DFT results

Formula & Space group & System & Functional & E$_{surf}$ [J/m^2] \\
\hline
MnFeCo & I4mm, tetragonal & (103) face & r²SCAN & 2.28 \\